First-principles data

formula & symmetry & method & result \\
\hline
hexagonal perovskite barium nickelate & - & HISS+SOC & lowest optical phonon at the zone centre (negative if imaginary) 14.37 cm⁻¹ \\
CaAg5In & I-4m2 & PBEsol & energy of formation -0.20 eV per atom \\